Simulation summary

* Ti3Te2Se (space group R32): PBEsol (remark: without LO-TO splitting) highest zone-center phonon frequency 294 cm-1